DFT results

AlI3(ads) → AlI2(ads) + I(ads) on Al/Cu-terminated η2-CuAl(001) in the b < c < a axis setting by rev-vdW-DF2 => Al-I bond length in the transition state (breaking bond) 3.65 Å, abs(ν_imag) at the TS, rigid slab 14 cm^-1, Bader charge on the adsorbate in the transition state (net) -0.97 e, zero-point energy contribution to the forward activation barrier -0.02 eV